Simulation summary

Within hybrid DFT (HSE06), LaH3F6 (Pm-3) is found to have a formation energy of -2.72 eV per atom.

RbK3Nb3SbO12 (R-3m) was studied in hybrid DFT (HSE06), where its calculated bandgap equals 4.85 eV.

BiTlTe2 (R-3m) was studied in r2SCAN with spin-orbit coupling, where its E_inv (r2SCAN, negative for inverted bands) equals -0.24 eV.

Nb4Sn2CH (P-3m1) was studied in DFT (r2SCAN), where its net magnetic moment μ equals 0.00 μB per atom.

Ba2N3 (P-1) (wavelength: 633, thickness: 10) was studied in r2SCAN, from the optical spectrum, where its plasma frequency of the Drude term equals 3.51 eV.

Within anisotropic Eliashberg theory in PBEsol, InTa5Zr2 (P4/mmm) is found to have an anisotropic Eliashberg Tc of 8.5 K.

Within r2SCAN+rVV10, Zr2CTe2 (P-3m1) is found to have a density of 6.78 g/cm^3, a formation energy ΔEcp relative to the most competing phases of 127 meV/atom, a crystal binding energy relative to isolated atoms of 5.86 eV per atom and an electronic DOS g(EF) of 0.67 per eV per atom.

Within r2SCAN+rVV10, the (001) surface of Sr2CuO2Cl2 (I4/mmm) is found to have a work function of 5.25 eV.

Within r2SCAN+rVV10, BiBr2Cl (C2/m) is found to have a highest zone-centre vibrational wavenumber excluding the longitudinal-optical (LO) shift of 213 cm-1, a frequency of the most intense Raman mode in the 120–400 cm⁻¹ range of 155 cm-1, a Raman scattering efficiency of the strongest peak in the 120–400 cm⁻¹ range of 629.2 10⁻⁹ per cm and steradian, a differential Raman cross-section per unit volume summed over all non-LO lines between 120 and 400 cm⁻¹ of 1215.1 10⁻⁹ per cm and steradian and an area of the most intense Raman band in the 120–400 cm⁻¹ range as a percentage of the full-spectrum area of 28 %.

Within derived from perturbation theory for the dielectric response (r2SCAN), PdTeO3 (C2/m) is found to have an in-plane optical anisotropy Δn of 0.283.

Within DFT (PBEsol), LaBi2SbO6 (Cmc21) is found to have a formation energy of -1.83 eV per atom.

Within DFT (r2SCAN), RbNaAl2Te4 (I422) is found to have a high-frequency dielectric constant ε∞ of 5.91.